Simulation summary

* ordered Ge0.5Sn0.5S0.5Se0.5 (R3m, #160), (11-20) surface, 6.0 Å film: PET-MAD-S 1.6 (machine-learned potential) surface energy per unit area 0.4 J/m²
* HfZrN2 (P-6m2), (11-20) surface, 9.5 Å film: PBE E_vac − E_F 3.8 eV
* B11 TiAg (P4/nmm, #129), (100) surface, 8.6 Å film: PBEsol electronic density of states near the Fermi level (within about 0.2 eV) 0.856 states/eV per atom
* HfGeSn2O8 (Immm, #71): PW91 calculated E_gap 0.8 eV
* GaTaTe4 (P2/m), sheet, 2 layers: r²SCAN E_vac − E_F 4.9 eV
* WN (P63/mmc, #194), niobium atom occupying a tungsten lattice site (site 2 of 2), 1 in 16: r2SCAN+SOC (remark: doubtful: it includes the strain energy of another functional's geometry) energy of substitution -2.3 eV
* WMoTe4 (P-6m2), Bi substituting for Te (next to 3 W), 1 in 16: rev-vdW-DF2 calculated width of the largest electronic gap close to E_F 0.544 eV, calculated gap between the highest occupied and lowest unoccupied levels 0.000 eV
* RhPt2 (P-3m1), Pd substituting for Rh, under +1.5% of biaxial strain in the (0001) plane ({111} on the underlying cubic axes), 1 in 9: PBE a-axis lattice constant 2.819 Å, cell parameter along the c axis 6.701 Å, ⟨d_NN⟩ (dopant site, 12-fold coordination) 2.794 Å, relative change in volume per atom 0.215 %
* BiSbTe3, isolated sheet: PET-OMAD-S (machine-learned potential) mean in-plane stiffness (2D Young's modulus) 39.21 N/m
* LiSbO3 (R-3, #148), (11-20) surface, 7.8 Å film: r²SCAN average nearest-neighbor distance 1.947 Å, separation of the film's two opposite outermost atomic planes 7.266 Å, minimum distance between any two atoms 1.863 Å
* MoSi (P-6m2, #187): PBE electronic density of states near the Fermi level (within about 0.4 eV) 0.418 states/eV per atom
* Mn3Fe3Si2 (R3m, #160): PBE (remark: doubtful) electronic density of states near the Fermi level (within about 0.4 eV) 0.767 states/eV per atom, spin polarisation in the vicinity of the Fermi level 48.50 %, max. atomic spin moment m_s 2.410 μB
* InAlSbBi (R3m), (11-20) surface, 4.6 Å film: PBE conduction band minimum below the vacuum level 3.7 eV
* K4Se3S3 (P1): PET-MAD-S 1.6 (machine-learned potential) polycrystalline shear modulus in the Voigt-Reuss-Hill approximation 8.73 GPa, aggregate Young's modulus Y (VRH) 22.34 GPa, frequency of the highest optical mode at Γ in the computed cell 452.8 1/cm, mixing energy relative to K2S3 and K2Se3 in the Cmc21 structure 24.61 meV/atom, polycrystalline Poisson's ratio ν (Hill average) 0.279, longitudinal sound velocity v_l (polycrystalline) 3.225 km s⁻¹
* Sr2CuO4 (I4/mmm, #139), (001) surface, 12.1 Å film: PBE E_vac − E_F 3.6 eV
* WSeTe (P63mc, #186): LDA electron effective mass 0.46 m0